formula, space group, system, functional, calculated width of the largest electronic gap close to EF [eV], calculated highest occupied to lowest unoccupied eigenvalue gap [eV]
Sr2CoNbO6, Fm-3m, "As substituting for O, 1 in 24", r2SCAN+rVV10, 0.213, 0.019